Simulation summary

compound & space group & case & functional & result \\
\hline
CaCd2F6 & P-3m1, No. 164 & - & r²SCAN & formation energy from the elements -3.1 eV per atom \\
Be2B5C5 & P21/m, No. 11 & - & r²SCAN & site magnetic moment (max.) 0.17 μ_B; μ_0M_s 0.00 T; absolute DOS spin polarization at EF 0.00 %; energetic preference for ferromagnetism over the lowest-lying alternative ordering -9 meV per magnetic atom \\
WRe5Ga6Si6 & Pmm2, No. 25 & - & r²SCAN & incompressibility 217 GPa \\
TaNb3N5 & Cm, No. 8 & - & GGA-PBEsol & ρ 8.86 g cm⁻³; N(EF) 0.19 per eV per atom \\
Cd4ZnBe3S8 & Pc & (031) surface & r2SCAN+rVV10 & surface energy per unit area 0.6 J m-2 \\
MgBe4Se5(210) & I-4, No. 82 & - & r2SCAN+rVV10 & surface energy per unit area 0.6 J m-2 \\
ScCo2Si & Fm-3m, No. 225 & - & r²SCAN & formation energy from the elements -0.5 eV per atom \\
Ca2La2AlSi3 & Imm2, No. 44 & - & GGA-PBEsol & shear modulus μ 39 GPa; E 96 GPa \\